Computed values

Formula & System & Functional & Remark & Bond length averaged over the stretching bonds [Å] & Cartesian harmonic force constant k coupling the two atoms along their bond [eV/Å²] & Relative weight of the specified vibration in the band [%] \\
\hline
a-SiO$_2$ with 4.1 surface OH sites per nm² & band of the Hf-N stretch of N bonded to two C and Hf (mixed with the rock of CH3 bonded to C; skeletal bend at N bonded to two C and Hf; the highest in wavenumber of 3 such; one mode per cell) at the reacting site after the step O-H* + Hf(NEtMe)4 → O-Hf(NEtMe)3* + HNEtMe, supercell cross-section 1.5 nm² & r²SCAN+rVV10 & one small patch, and a learned potential made the glass; the product may have lower forms & 2.000 & 21.0 & 32 \\